Computed values

According to rev-vdW-DF2//r2SCAN+rVV10, Co(CO)3(NO) adsorbed on a full inhibitor layer of butanethiol (bound by BuSH → C4H9S* + ½ H2; 6.1 per nm²) on clean (111) surface of copper (surface cell area 1.48 nm²) (remark: not checked against measurements) has a molecular adsorption energy (negative if bound) of -0.29 eV.